Crystal  Symmetry  System  Theory  Remark  ΔE$_{f}$ [eV]
Pb6SnS7  Immm  neutral Sn-on-Pb antisite (site 3 of 3), 28-atom cell, from the pure elements  GGA-PBEsol  doubtful: it relaxed to a cell whose proportions differ from the given one's by over 8%  0.21
NaSr$_{3}$TaO$_{6}$  R-3c  neutral strontium vacancy defect, 44-atom cell, μ$_{i}$ = μ$_{i}$(pure element)  r²SCAN  -  9.23
Cd2ZnSSe2  Pm  neutral Cd vacancy (site 2 of 4), 48-atom cell, from the pure elements  GGA-PBEsol  -  2.85
Y$_{6}$Si$_{2}$SbTe$_{3}$  P-1  neutral antimony-on-silicon antisite, 36-atom cell, μ$_{i}$ = μ$_{i}$(pure element)  GGA-PBEsol  -  -0.78